beta-Ga2O3, Se incorporated on the O sublattice, threefold O site, two Ga_oct neighbors, charge +2, off-center Se, free-carrier scattering neglected, 1e20 cm⁻³ defects, directional average
functional: HSE06 (partly with r2SCAN force constants) + T-matrix and Boltzmann transport
remark: the same calculation in r2SCAN missed its lab check on dopants that give free carriers; the defect's scattering is probably a little low
lattice thermal conductivity at 300 K with a boundary scattering length of 20 nm: 4.52 W/(m·K)
lattice thermal conductivity at 300 K with a boundary scattering length of 100 nm: 6.66 W/(m·K)
lattice thermal conductivity at 300 K with a boundary scattering length of 1000 nm: 9.70 W/(m·K)

4H-SiC, Cl incorporated on the C sublattice, polytype 4H, site C_h, q = -1, carrier scattering excluded, direction-averaged
functional: HSE06 (partly with r2SCAN force constants) + T-matrix and Boltzmann transport
remark: the same calculation in r2SCAN missed its lab check on dopants that give free carriers; the defect's scattering is probably a little low; from a small supercell, whose images affect the defect strongly
lattice thermal conductivity (LTC) with 1 × 10^17 defects/cm^3 at T = 300 K: 470 W/(m·K)
kL (300 K, defect conc. 1e18 cm⁻³): 459 W/(m·K)
phonon thermal conductivity at 300 K and a defect density of 1 × 10¹⁹ cm⁻³: 386 W/(m·K)
300 K lattice thermal conductivity at a defect density of 1E20 cm-3: 227 W/(m·K)
lattice thermal conductivity at 300 K for a defect concentration of 1 × 10²¹ cm⁻³: 107 W/(m·K)